{"compound": "non-crystalline Al2O3 carrying 7.2 fluorine atoms per nm² of surface", "system": "surface Al atom (bonded to F and 3 O, and to C of the adsorbate; 1.4 Å below the adsorbate-free surface's top heavy atom) beside intact adsorbed AlEt3, at a coverage of 0.90/nm²", "method": "r²SCAN ΔSCF on r²SCAN+rVV10 geometries", "remark": "its lab check passed, but had no case like this; one small patch, and a learned potential made the glass; the surface is metastable, as it has a lower form; partly dissociated, with a bond stretched by over 18%; its calibration, in a metal, may not carry over; a bond of the surface opens", "binding energy E_b of the aluminum 2p3/2 level with respect to the vacuum level of the surface without adsorbates (calibrated to one measured line) [eV]": 80.87}